With PET-OMAD-S (machine-learned potential), we obtain for Cd2Zn2SSe3 (space group P3m1, trigonal) a cell volume per atom of 24 Å^3/atom.
With PBEsol, we obtain for Mg2La2Pd (space group I4/mmm, tetragonal) a cell volume per atom of 26 Å^3/atom.
Calculations on Sn5C3Si2 (space group Cm) with r2SCAN yield a cell volume per atom of 20 Å^3/atom.
With r²SCAN+D3(BJ), we obtain for Ga5PAs4 (space group I-4m2, tetragonal) a cell volume per atom of 22 Å^3/atom.
Calculations on MgLaAg2Zn2 (space group P-3m1, trigonal) with r2SCAN yield a cell volume per atom of 21 Å^3/atom.
With HSE06, we obtain for ScPt2Zn (space group Fmmm, orthorhombic) a cell volume per atom of 16 Å^3/atom.
With PBEsol, we obtain for Cd2Zn4S3Se3 (space group P3m1, trigonal) a cell volume per atom of 22 Å^3/atom.
With r2SCAN, we obtain for YNb2Ru3 (space group P4/mmm) a cell volume per atom of 17 Å^3/atom.
Calculations on CuAuAgIn (space group P42/mmc) with PBEsol yield a cell volume per atom of 16 Å^3/atom.
Calculations on BaSrPdAg (space group Amm2, orthorhombic) with vdW-DF-cx yield a cell volume per atom of 30 Å^3/atom.
With r2SCAN, we obtain for Sn2S5 (space group C2/m) a cell volume per atom of 28 Å^3/atom.
Calculations on InGa3SbAs3 (space group Pm, monoclinic) with r2SCAN yield a cell volume per atom of 26 Å^3/atom.
Calculations on Sn6GeSi3 (space group R3m, rhombohedral) with PBEsol yield a cell volume per atom of 29 Å^3/atom.
Calculations on NbSi5Mo2Ru4 (space group I4/mmm, tetragonal) with r2SCAN yield a cell volume per atom of 13 Å^3/atom.
Calculations on scheelite-type BaWO4 (external pressure of 4.5 GPa) with optPBE-vdW yield a cell volume per atom of 16 Å^3/atom.
Calculations on CaZn3SeTe3 (space group R3m, rhombohedral) (-0.8% isotropic strain within the (0001) plane) with PBEsol yield a cell volume per atom of 29 Å^3/atom.